## francium thallium indium chloride (Fr2TlIn3Cl6) (Amm2)
r2SCAN+SOC results
remark: doubtful: the cell and its end members may not have kept one structure
excess enthalpy over a mechanical mixture of I4/mmm FrTl2Cl3 and I4/mmm FrIn2Cl3: -12.28 meV/atom